DFT results

MACE-MPA-0 (machine-learned potential) gives CsK₂Br₃ (space group Immm) a cell volume per atom of 42 A^3/atom.